crystal  symmetry  case  method  remark  result
lanthanum monosulfide (LaS)  Fm$\bar{3}$m  at the lattice parameters of LaSe  GGA-PBEsol  -  DOS within ~0.2 eV of E$_F$ 0.627 states/eV per atom; average electron speed at the Fermi level 6.489 10⁵ m/s
Mo2ReS3Se3  -  sheet  PW91  -  DOS within ~0.2 eV of E$_F$ 0.432 states/eV per atom
MoRu2Ir2Al4  P3m1  +1.5% uniaxial strain along [0001]  r²SCAN  -  DOS within ~0.2 eV of E$_F$ 0.661 states/eV per atom
ScCd2AsO6  P4/mmm  -  PBE+U  doubtful  DOS within ~0.2 eV of E$_F$ 0.014 states/eV per atom
intermetallic CuZr  Cm  (001) in-plane biaxial strain of -1%  r²SCAN  -  DOS within ~0.2 eV of E$_F$ 0.888 states/eV per atom; strain-induced change in total energy 1.893 meV atom⁻¹; mean in-plane stress (negative in compression) -1.622 GPa
HfN  P63/mmc  started as P63/mmc  r²SCAN+rVV10  -  DOS within ~0.2 eV of E$_F$ 0.251 states/eV per atom; average electron speed at the Fermi level 5.135 10⁵ m/s
intermetallic SrVBi$_2$  I4/mmm  -  r²SCAN  -  DOS within ~0.2 eV of E$_F$ 0.350 states/eV per atom; spin polarization ratio near the Fermi energy 78.00 %; max. atomic spin moment m$_s$ 2.721 Bohr magnetons
VTaSi$_4$ (vanadium tantalum silicide)  Amm2  at the lattice parameters of TiTaSi$_4$  GGA-PBEsol  -  DOS within ~0.2 eV of E$_F$ 0.577 states/eV per atom